Simulation summary

We ran ωB97M-V//ωB97X-D3(BJ) on gaseous WF4 (name: tungsten tetrafluoride) (remark: not checked against measurements) and found that its vertical ionization energy is 10.10 eV, its adiabatic ionization energy is 9.06 eV, its vertical electron affinity is 1.40 eV and its adiabatic electron affinity is 2.03 eV.

When gaseous ReF3 (name: rhenium trifluoride) is calculated with B2GP-PLYP-D3(BJ)//ωB97X-D3(BJ) (remark: not checked against measurements), the vertical ionization energy is 9.02 eV, the adiabatic ionization energy is 8.94 eV, the vertical electron affinity is 0.94 eV, the adiabatic electron affinity is 1.88 eV and the anion vertical detachment energy is 2.27 eV.

When gaseous SF5Br (name: bromopentafluorosulfur) is calculated with ωB97M-V//ωB97X-D3(BJ) (remark: not checked against measurements), the vertical ionization energy is 11.59 eV, the vertical electron affinity is 1.28 eV, the adiabatic electron affinity is 2.95 eV and the anion vertical detachment energy is 4.40 eV.

We ran ωB97M-V//ωB97X-D3(BJ) on gaseous Al(iPr)2 (name: diisopropylaluminium) (remark: not checked against measurements) and found that its vertical ionization energy is 6.55 eV, its vertical electron affinity is 0.77 eV, its adiabatic electron affinity is 1.12 eV and its anion vertical detachment energy is 1.35 eV.

We ran B2GP-PLYP-D3(BJ)//ωB97X-D3(BJ) on gaseous NI2 (name: nitrogen diiodide) (remark: not checked against measurements) and found that its vertical ionization energy is 8.66 eV, its vertical electron affinity is 2.08 eV, its adiabatic electron affinity (the anion is in loosely held pieces) is 2.35 eV and its anion vertical detachment energy (the anion is in loosely held pieces) is 3.61 eV.

We ran PBE0-D3(BJ)//ωB97X-D3(BJ) on gaseous Sb(SiMe3)3 (name: tris(trimethylsilyl)antimony) (remark: not checked against measurements) and found that its vertical ionization energy is 7.36 eV and its adiabatic ionization energy is 6.59 eV.

When gaseous SiFBrI (name: bromofluoroiodosilyl radical) is calculated with PBE0-D3(BJ)//ωB97X-D3(BJ) (remark: not checked against measurements), the vertical ionization energy is 8.84 eV, the vertical electron affinity is 2.01 eV, the adiabatic electron affinity is 2.93 eV and the anion vertical detachment energy is 3.55 eV.

We ran B2GP-PLYP-D3(BJ)//ωB97X-D3(BJ) on gaseous MoCl(NCMe)2 (name: bis(acetonitrile)chloromolybdenum) (remark: not checked against measurements) and found that its vertical ionization energy is 6.14 eV, its adiabatic ionization energy is 5.02 eV, its adiabatic electron affinity (the anion is rearranged) is 2.07 eV and its anion vertical detachment energy (the anion is rearranged) is 2.11 eV.